| Crystal | System | Theory | Remark | Result |
|---|---|---|---|---|
| a Ge dangling bond (backed by two O and one Ge) with P in place of the Ge near the interface of GeO2 on Ge(001) (model 2) | 1.2 Å into the amorphous GeO2 from interface 1 | HSE06 | one site in one model; the defect moves or rebonds away from this site; its depth differs with its charge | net magnetic moment (spin only) in charge state +2 0.00 Bohr magnetons; shortest interatomic distance from the P atom to a bonded neighbour, O, charge state +2 1.533 angstrom; atomic charge of P in the intrinsic atomic orbital basis, charge state +2 1.71 e |
| arsenic vacancy near the interface between HfO2 and In-terminated InAs(001) | 8.1 Å into the InAs from interface 1, the upper cation-terminated (001) face of InAs against HfO2, at a site bonded to 4 In | HSE06 | one site in one model | net magnetic moment (spin only) in charge state -3 0.00 Bohr magnetons; minimum In–In distance across the vacancy (q = -3) 2.85 angstrom |
| substitutional O at the C site near the interface between SiO2 and the polar faces of 4H-SiC | 3.6 Å into the 4H-SiC from interface 2, the C face, (000-1), of 4H-SiC against SiO2, at a site bonded to 4 Si | HSE06 | one site in one model | net magnetic moment (spin only) in charge state 0 0.00 Bohr magnetons; shortest interatomic distance from the O atom to a bonded neighbour, Si, charge state 0 1.806 angstrom; atomic charge of O in the intrinsic atomic orbital basis, charge state 0 -0.79 e |
| an O vacancy with added N near the interface of amorphous SiO2 on amorphous InGaZnO4 | 6.3 Å into the amorphous InGaZnO4 from interface 2 | HSE06 | one site in one model | net magnetic moment (spin only) in charge state 0 1 Bohr magnetons; shortest interatomic distance from the N atom to a bonded neighbour, Zn, charge state 0 1.970 angstrom; atomic charge of N in the intrinsic atomic orbital basis, charge state 0 -1.02 e; maximum on-site spin moment from Hirshfeld partitioning, on N, charge state 0 0.75 Bohr magnetons |
| O vacancy defect near the Si(001)–nitrided SiO2 interface | 4.0 Å into the amorphous SiO2 from interface 1, at a site bonded to 2 Si | HSE06 | one site in one model | net magnetic moment (spin only) in charge state 0 0.00 Bohr magnetons; minimum Si–Si distance across the vacancy (q = 0) 2.45 angstrom |
| Ga_Hf defect near the interface between amorphous HfO2 and the amorphous In3GaZn2O8 beneath it | 1.2 Å into the amorphous HfO2 from interface 2, at a site bonded to 6 O | HSE06 | one site in one model | net magnetic moment (spin only) in charge state -1 0.00 Bohr magnetons; shortest interatomic distance from the Ga atom to a bonded neighbour, O, charge state -1 1.912 angstrom; atomic charge of Ga in the intrinsic atomic orbital basis, charge state -1 1.01 e |
| near-interface As vacancy in Al2O3/In0.5Ga0.5As(110) | 3.1 Å into the In0.5Ga0.5As from interface 1, the upper (110) face of In0.5Ga0.5As against Al2O3, at a site bonded to 2 Ga + 2 In | HSE06 | one site in one model | net magnetic moment (spin only) in charge state 0 1 Bohr magnetons; shortest distance between neighbouring atoms across the vacancy, Ga-In, charge state 0 2.96 angstrom; maximum on-site spin moment from Hirshfeld partitioning, on In, charge state 0 0.24 Bohr magnetons |
| Hf-on-Si substitution near the interface between an orthorhombic Hf0.5Zr0.5O2(100) overlayer and amorphous SiO2 | 1.0 Å into the amorphous SiO2 from interface 2, at a site bonded to 5 O | HSE06 | one site in one model | net magnetic moment (spin only) in charge state 0 0.00 Bohr magnetons; shortest interatomic distance from the Hf atom to a bonded neighbour, O, charge state 0 1.969 angstrom; atomic charge of Hf in the intrinsic atomic orbital basis, charge state 0 1.57 e |